Computed values

We ran r2SCAN on HfCo6Ge6 (P6/mmm) and found that its unit-cell edge length a is 5.005 Å and its lattice parameter c is 7.681 Å.

When the reaction Mo((CH3)3CN)Cl* → Mo((CH3)3CN)* + Cl* on Mo(110) is calculated with harmonic transition-state theory on RPBE//rev-vdW-DF2, the log10 k_f(200 °C) in s⁻¹ is 8.3, the log10 k_f(300 °C) in s⁻¹ is 9.1 and the log10 k_f(400 °C) in s⁻¹ is 9.6.

When Ir adatom on free-standing single-layer hexagonal BN with a four-atom vacancy (one N plus its three nearest neighbours) and 6 O-substituted rim atoms is calculated with RPBE on r²SCAN+rVV10 geometries (remark: the same calculation in r2SCAN+rVV10 missed its lab check), the −ΔE_ads at the most stable site, relative to the free atom is -0.03 eV, the saddle-point energy for passing through, measured from the free-atom limit is 1.12 eV, the energy of the lowest-energy site referenced to the adatom on the pristine sheet is 0.26 eV and the energy relative to an adatom on the pristine sheet at the transition state for passing through is 1.35 eV.

We ran HSE06 ΔSCF on r²SCAN+rVV10 geometries on a C atom (in C2H7N, which has no bond to the surface; bonded to 3 H and N; one of 2 alike) of reacted Zr(NMe2)4 (split into C6H18N3Zr (on Hf and O) and C2H7N (with H from the slab, with no bond to the surface)) on surface-hydroxylated m-HfO2(-111) (2.3 OH_t and 2.3 OH_br per nm²) (adsorbed at an areal density of 0.76/nm²) (remark: its lab check passed, but had no case like this; other products may be lower) and found that its C 1s core-electron binding energy (CEBE) from the adsorbate-free substrate's vacuum level on a scale anchored to one measured line is 290.78 eV.

When polar orthorhombic (Pca21) ZrO2 with Sm on 18.8% of the cation sites and compensating vacancies on 4.69% of the O sites (stress-free, one quasi-random Zr26Sm6O61 cell, single domain, axis 1 the long one and 3 along the polarization as counted from fluorite) is calculated with HSE06 (remark: not checked against measurements; the polar phase is strongly distorted), the e33 piezoelectric coefficient is -0.19 C/m2, the e31 piezoelectric coefficient is -0.80 C/m2, the e32 piezoelectric coefficient is -0.76 C/m2, the e15 piezoelectric coefficient is 0.09 C/m2 and the e24 piezoelectric coefficient is 0.52 C/m2.

We ran CCSD(T)//ωB97X-D3(BJ) on the gas-phase dissociative electron attachment e⁻ + P(iPr)Cl2 → PCl2⁻ + iPr (remark: not checked against measurements) and found that its thermochemical threshold at 0 K is 1.23 eV.

We ran scalar-relativistic ωB97M-V on an isolated pair of neutral Ge atoms (lowest electronic state found, relative to the separate atoms) (remark: not checked against measurements) and found that its interaction energy at a separation of 1.2 Å is 39.79 eV, its interaction energy at a separation of 1.3 Å is 24.86 eV, its interaction energy at a separation of 1.4 Å is 15.21 eV, its interaction energy at a separation of 1.5 Å is 8.887 eV, its interaction energy at a separation of 1.6 Å is 4.744 eV and its interaction energy at a separation of 1.8 Å is 0.318 eV.

When the reaction Co(iPr-dad)2(g) + 2 SiH2Cl2(g) → CoSi2(s) + 2 CH3CN(g) + 5 C2H2(g) + 2 HCN(g) + 7 H2(g) + 4 HCl(g) (iPr-dad: 1,4-diisopropyl-1,4-diazabutadiene) is calculated with optB88-vdW//rev-vdW-DF2 (remark: this method missed its lab check, putting depositions too far uphill), the reaction energy without zero-point or thermal corrections is 21.13 eV, the Gibbs free energy of reaction at 200 °C and 1 bar partial pressure of each gas is 6.96 eV, the Gibbs free energy of reaction at 300 °C and 1 bar partial pressure of each gas is 4.49 eV and the Gibbs free energy of reaction at 400 °C and 1 bar partial pressure of each gas is 2.01 eV.